Simulation summary

compound & symmetry & functional & result \\
\hline
ordered RuAs$_{0.5}$P$_{1.5}$ & Pm & r²SCAN & ruthenium 4d occupation number per atom 7.3; centroid of the occupied Ru 4d PDOS (E$_{VBM}$ = 0) -2.72 eV; arsenic 4s occupation number per atom 1.6; centroid of the occupied As 4s PDOS (E$_{VBM}$ = 0) -11.03 eV; arsenic 4p occupation number per atom 3.3; centroid of the occupied As 4p PDOS (E$_{VBM}$ = 0) -3.67 eV \\
NbNi$_2$Te$_2$Se & P2$_1$/m & r2SCAN+rVV10 & tellurium 5p occupation number per atom 4.2; E$_F$-referenced center of mass of the occupied Te 5p partial DOS -3.39 eV; selenium 4p occupation number per atom 4.4; E$_F$-referenced center of mass of the occupied Se 4p partial DOS -3.98 eV \\
Na4YPu3S8 & R-3m & r²SCAN & yttrium 4d occupation number per atom 1.7; plutonium 6d occupation number per atom 2.0; plutonium 5f occupation number per atom 5.3; centroid of the occupied Pu 5f PDOS (E$_{VBM}$ = 0) -0.71 eV; sulfur 3p occupation number per atom 4.8; centroid of the occupied S 3p PDOS (E$_{VBM}$ = 0) -2.96 eV \\
CdThTeO$_6$ & P$\bar{3}$1c & r²SCAN & tellurium 5s occupation number per atom 0.7; centroid of the occupied Te 5s PDOS (E$_{VBM}$ = 0) -8.99 eV; tellurium 5p occupation number per atom 1.2; centroid of the occupied Te 5p PDOS (E$_{VBM}$ = 0) -5.04 eV; oxygen 2p occupation number per atom 5.0; centroid of the occupied O 2p PDOS (E$_{VBM}$ = 0) -2.15 eV \\
LaYbZn$_2$ & Fm$\bar{3}$m & r²SCAN & lanthanum 5d occupation number per atom 2.8; E$_F$-referenced center of mass of the occupied La 5d partial DOS -1.77 eV; lanthanum 4f occupation number per atom 0.2; E$_F$-referenced center of mass of the occupied La 4f partial DOS -0.84 eV; ytterbium 5d occupation number per atom 2.0; E$_F$-referenced center of mass of the occupied Yb 5d partial DOS -2.18 eV \\
Ta2Si2O8(SO4) & Cc & r²SCAN & tantalum 5d occupation number per atom 2.4; centroid of the occupied Ta 5d PDOS (E$_{VBM}$ = 0) -4.19 eV; silicon 3p occupation number per atom 0.8; centroid of the occupied Si 3p PDOS (E$_{VBM}$ = 0) -4.14 eV; sulfur 3p occupation number per atom 1.2; centroid of the occupied S 3p PDOS (E$_{VBM}$ = 0) -7.28 eV \\
Cs2KMg2F7 & I4/mmm & r²SCAN & cesium 5p occupation number per atom 5.9; centroid of the occupied Cs 5p PDOS (E$_{VBM}$ = 0) -4.82 eV; potassium 3p occupation number per atom 6.0; centroid of the occupied K 3p PDOS (E$_{VBM}$ = 0) -9.37 eV; fluorine 2p occupation number per atom 5.8; centroid of the occupied F 2p PDOS (E$_{VBM}$ = 0) -1.08 eV \\
FrNb(AsO$_4$)$_2$ & C2/m & r²SCAN & niobium 4d occupation number per atom 2.5; centroid of the occupied Nb 4d PDOS (E$_{VBM}$ = 0) -4.09 eV; arsenic 4s occupation number per atom 0.5; centroid of the occupied As 4s PDOS (E$_{VBM}$ = 0) -8.40 eV; arsenic 4p occupation number per atom 1.2; centroid of the occupied As 4p PDOS (E$_{VBM}$ = 0) -4.46 eV \\
La$_{12}$Ni$_6$Sn & Im$\bar{3}$ & r²SCAN & lanthanum 5d occupation number per atom 2.3; E$_F$-referenced center of mass of the occupied La 5d partial DOS -1.64 eV; lanthanum 4f occupation number per atom 0.2; E$_F$-referenced center of mass of the occupied La 4f partial DOS -1.47 eV; nickel 3d occupation number per atom 8.8; E$_F$-referenced center of mass of the occupied Ni 3d partial DOS -2.14 eV \\
InSb$_3$(PO$_4$)$_6$ & Pc & r²SCAN & antimony 5p occupation number per atom 1.1; centroid of the occupied Sb 5p PDOS (E$_{VBM}$ = 0) -6.86 eV; phosphorus 3p occupation number per atom 1.1; centroid of the occupied P 3p PDOS (E$_{VBM}$ = 0) -5.22 eV; oxygen 2p occupation number per atom 5.0; centroid of the occupied O 2p PDOS (E$_{VBM}$ = 0) -2.84 eV \\
FeGaCl$_6$ & Cm & r2SCAN+U+rVV10 & iron 3d occupation number per atom 5.8; centroid of the occupied Fe 3d PDOS (E$_{VBM}$ = 0) -5.26 eV; gallium 4s occupation number per atom 0.9; centroid of the occupied Ga 4s PDOS (E$_{VBM}$ = 0) -7.61 eV; gallium 4p occupation number per atom 1.5; chlorine 3p occupation number per atom 5.4 \\
Hf$_2$AuGa$_3$ & Cm & r²SCAN & hafnium 5d occupation number per atom 3.1; E$_F$-referenced center of mass of the occupied Hf 5d partial DOS -2.31 eV; gold 5d occupation number per atom 9.4; E$_F$-referenced center of mass of the occupied Au 5d partial DOS -5.78 eV; gallium 4s occupation number per atom 1.0; E$_F$-referenced center of mass of the occupied Ga 4s partial DOS -7.50 eV \\
LaTiAlGe$_2$ & I$\bar{4}$m2 & r²SCAN & lanthanum 5d occupation number per atom 2.3; E$_F$-referenced center of mass of the occupied La 5d partial DOS -2.49 eV; lanthanum 4f occupation number per atom 0.2; E$_F$-referenced center of mass of the occupied La 4f partial DOS -1.76 eV; titanium 3d occupation number per atom 2.9; E$_F$-referenced center of mass of the occupied Ti 3d partial DOS -1.75 eV \\
C$_{19}$H$_{14}$FN$_3$O$_3$ & P$\bar{1}$ & r2SCAN+rVV10 & nitrogen 2p occupation number per atom 2.9; centroid of the occupied N 2p PDOS (E$_{VBM}$ = 0) -4.96 eV; fluorine 2p occupation number per atom 5.3; centroid of the occupied F 2p PDOS (E$_{VBM}$ = 0) -5.71 eV \\
ordered GaSn$_{0.5}$Ge$_{0.5}$S$_3$ & Fdd2 & r2SCAN+rVV10 & gallium 4s occupation number per atom 0.9; centroid of the occupied Ga 4s PDOS (E$_{VBM}$ = 0) -7.70 eV; gallium 4p occupation number per atom 1.7; tin 5s occupation number per atom 1.9; centroid of the occupied Sn 5s PDOS (E$_{VBM}$ = 0) -5.09 eV; tin 5p occupation number per atom 1.4 \\
Ca2NiPt3As4 & P-4m2 & r²SCAN & nickel 3d occupation number per atom 8.9; E$_F$-referenced center of mass of the occupied Ni 3d partial DOS -1.56 eV; platinum 5d occupation number per atom 8.9; E$_F$-referenced center of mass of the occupied Pt 5d partial DOS -3.92 eV; arsenic 4s occupation number per atom 1.7; E$_F$-referenced center of mass of the occupied As 4s partial DOS -11.70 eV \\